formula	symmetry	functional	remark	energy of mixing ΔE_mix (reference states: EuPtGa3 and EuPtAl3, both in space group I4mm) [meV atom⁻¹]
EuPtAl2Ga	Fmm2, orthorhombic	PBEsol+U	doubtful: it includes the strain energy of another functional's geometry	-70.07